formula; symmetry; system; theory; calculated band gap Eg [eV]
sodium magnesium aluminum sulfide NaMg2AlS4; #121; (100) in-plane biaxial strain of +2.4%, no out-of-plane cell relaxation; r2SCAN meta-GGA; 3.7